When a surface Cu atom (bonded to 8 Cu, and to O of the adsorbate; 0.1 Å above the adsorbate-free surface's top heavy atom; one of 3 alike) beside reacted MoO2Cl2 (split into ClMoO2 (on Cu) and Cl (on Cu)) on bare Cu(100) (coverage 0.99 per nm²) is calculated with RPBE ΔSCF on r2SCAN+rVV10 geometries (remark: its lab check passed, but had no case like this; other products may be lower), the binding energy of the Cu 2p3/2 photoemission line (zero at the Fermi level, calibrated using one measured line) is 932.57 eV and the Cu 2p3/2 binding energy shift relative to the substrate peak is -0.24 eV.